Calculated properties

At the r2SCAN+U level, Na3MnIn3O8 in R-3m shows a distance to the next valence band of its spin of 0.00 eV.

At the r2SCAN+rVV10 level, La$_{4}$ScS$_{7}$ in Cm, No. 8 shows a states at the Fermi level per eV per atom of its element (La 5d) of 0.25, a states at the Fermi level per eV per atom of its element (La 4f) of 0.042, a states at the Fermi level per eV per atom of its element (Sc 3d) of 0.36 and a states at the Fermi level per eV per atom of its element (S 3p) of 0.016.